Computed values

LAK predicts that trigonal Si₃CSn₂ in P3m1 has a density of states within about 0.4 eV of the Fermi energy of 0.101 states/eV per atom.
PBE+rVV10L gives C substituting for N (next to 1 Ge) in CdGeN2 in P3m1 (12.5% C) a density of states within about 0.4 eV of the Fermi energy of 0.197 states/eV per atom.
r2SCAN+rVV10 gives a neutral Va_S center (next to 2 Ge and 1 Sn) in monoclinic SnSiGe₂S₄Se₄ in Pm (24-atom host supercell) (remark: doubtful) a density of states within about 0.4 eV of the Fermi energy of 0.104 states/eV per atom.
GGA-PBEsol gives trigonal Hf₃Mo₂WC₃N₃ in P31m a density of states within about 0.4 eV of the Fermi energy of 0.362 states/eV per atom and an excess enthalpy over a mechanical mixture of P3m1 HfMoCN and P3m1 HfWCN of -1.314 meV per atom.
r²SCAN predicts that orthorhombic NbRu₃O₈ in Cmmm has a density of states within about 0.4 eV of the Fermi energy of 0.513 states/eV per atom.
GGA-PBE predicts that orthorhombic Lu₂Co₅RuB₄ in Cmmm has a density of states within about 0.4 eV of the Fermi energy of 0.585 states/eV per atom.
GGA-PBE gives a neutral Va_Y center in C15 YIr₂ (24-atom host supercell) a density of states within about 0.4 eV of the Fermi energy of 0.750 states/eV per atom.
GGA-PBE gives Heusler LuCu₂In in Fm-3m a density of states within about 0.4 eV of the Fermi energy of 0.351 states/eV per atom.
GGA-PBE gives a neutral Be vacancy in Be4CuCd in F-43m (24-atom cell) (remark: doubtful) a density of states within about 0.4 eV of the Fermi energy of 0.145 states/eV per atom.
GGA-PBE gives a neutral Oᵢ center in beta-MoB₂ (24-atom host supercell) a density of states within about 0.4 eV of the Fermi energy of 0.226 states/eV per atom.
optB88-vdW gives a P_S center (site 3 of 4) in orthorhombic NbMo₃S₈ in Pmm2 (12.5% P substitution) (remark: doubtful) a density of states within about 0.4 eV of the Fermi energy of 0.399 states/eV per atom.
GGA-PBEsol predicts that a neutral Va_Hf center in orthorhombic HfTaNbC₃ in Imm2 (30-atom host supercell) has a density of states within about 0.4 eV of the Fermi energy of 0.262 states/eV per atom.
GGA-PBEsol gives a Ga_Zn center (6-fold site) in hexagonal AgZn₂ in P6₃/mmc (12.5% Ga substitution) (remark: doubtful: the k-mesh, or the interpolation on it, may be too coarse) a density of states within about 0.4 eV of the Fermi energy of 0.183 states/eV per atom.
r²SCAN gives a Sn_Al center (site 4 of 5) in tetragonal Nb₂Rh₅Cu₂Al₅ in P4mm (10% Sn substitution) (remark: doubtful: the average over energy may be far from the value at the Fermi level itself, and can even change the other way) a density of states within about 0.4 eV of the Fermi energy of 0.410 states/eV per atom.
r2SCAN+rVV10 predicts that a neutral Va_Hf center (site 3 of 3) in monoclinic Hf₅ZrN₆ in P2/m (24-atom host supercell) has a density of states within about 0.4 eV of the Fermi energy of 0.239 states/eV per atom.
WC gives trigonal CoPtNi in P3m1 a density of states within about 0.4 eV of the Fermi energy of 1.168 states/eV per atom, a spin polarization P close to the Fermi level of -64.91 % and a max. atomic spin moment ms of 1.804 μB.
GGA-PBEsol gives tetragonal CuO in P4₂/mmc a density of states within about 0.4 eV of the Fermi energy of 0.568 states/eV per atom.
GGA-PBE gives Ge substituting for Si (next to 5 Si and 5 W) in W3MoSi8 in Pmmm (1 in 16) a density of states within about 0.4 eV of the Fermi energy of 0.146 states/eV per atom.
r²SCAN gives trigonal SnGe in P3m1 a density of states within about 0.4 eV of the Fermi energy of 0.118 states/eV per atom.
GGA-PBE gives a Na_Zr center in tetragonal ZrFePdSi₂ in I-4m2 (1 in every 5 substituted) a density of states within about 0.4 eV of the Fermi energy of 0.604 states/eV per atom.
AM05 predicts that an In_Si center in cubic Si₄Ge₃C in P-43m (1 in every 16 substituted) has a density of states within about 0.4 eV of the Fermi energy of 0.180 states/eV per atom.
GGA-PBEsol gives a Ni_Co center in α-Co in P6₃/mmc (1 in every 36 substituted) a density of states within about 0.4 eV of the Fermi energy of 0.986 states/eV per atom, a spin polarization P close to the Fermi level of -48.11 %, a total magnetization of the cell of 56.29 μB and a max. atomic spin moment ms of 1.607 μB.
GFN1-xTB (tight binding) gives a neutral S vacancy (site 1 of 4) in TaNb3S8 in P2/m (24-atom cell) a density of states within about 0.4 eV of the Fermi energy of 0.940 states/eV per atom.
GGA-PBE predicts that a neutral Va_Nb center in cubic NbCo₂ in Fd-3m (24-atom host supercell) has a density of states within about 0.4 eV of the Fermi energy of 1.418 states/eV per atom, a spin polarization P close to the Fermi level of -0.39 %, a total magnetization of the cell of 0.144 μB and a max. atomic spin moment ms of 0.020 μB.
GGA-PBEsol gives a Ni_Al center in cubic RhAl₂ in Fm-3m (1 in every 16 substituted) (remark: doubtful) a density of states within about 0.4 eV of the Fermi energy of 0.493 states/eV per atom.
GGA-PBE gives LiTi2S4 in Fd-3m (remark: doubtful) a density of states within about 0.4 eV of the Fermi energy of 0.489 states/eV per atom.
GGA-PBE gives rhombohedral BaPb₃ in R-3m a density of states within about 0.4 eV of the Fermi energy of 0.471 states/eV per atom.
GGA-PBE gives a neutral Va_Sn center in cubic AgSn₂ in Fm-3m (24-atom host supercell) a density of states within about 0.4 eV of the Fermi energy of 0.457 states/eV per atom.
LDA gives rhombohedral Hf₂Ta₃C₅ in R-3m a density of states within about 0.4 eV of the Fermi energy of 0.269 states/eV per atom.
GGA-PBE gives a neutral Va_Hf center in tetragonal Hf₂TaC₃ in I4/mmm (30-atom host supercell) a density of states within about 0.4 eV of the Fermi energy of 0.247 states/eV per atom.
MS2 gives a P_N center (site 3 of 4) in orthorhombic WMo₇N₈ in Pmm2 (12.5% P substitution) a density of states within about 0.4 eV of the Fermi energy of 0.418 states/eV per atom.
GGA-PBE gives cubic InBTeF₄ in F-43m a density of states within about 0.4 eV of the Fermi energy of 0.170 states/eV per atom.